Formula & Space group & Functional & Volume [Å3/atom] \\
\hline
W$_3$Ir$_5$ & Amm2, No. 38 & DFT-HSE06 & 14.5 \\